Computed values

Task: estimate the HSE06 result for Al2Ga3N3As2 (C2).
Answer: enthalpy of mixing ΔH_mix from the C2 end members Ga5N3As2 and Al5N3As2 19.58 meV per atom

Task: estimate the SCAN result for AlGa4N3As2 (P1) (remark: doubtful: it includes the strain energy of another functional's geometry).
Answer: enthalpy of mixing ΔH_mix from the C2 end members Ga5N3As2 and Al5N3As2 8.094 meV per atom

Q: What does GGA-PBEsol give for Al4GaN3As2 (P1)?
A: The enthalpy of mixing ΔH_mix from the C2 end members Ga5N3As2 and Al5N3As2 is 19.09 meV per atom and the directionally averaged hole effective mass (harmonic mean) is 1.430 mₑ.

Q: What does PBE0 give for Al3Ga2N3As2 (C2) (remark: doubtful: it includes the strain energy of another functional's geometry)?
A: The enthalpy of mixing ΔH_mix from the C2 end members Ga5N3As2 and Al5N3As2 is 33.90 meV per atom.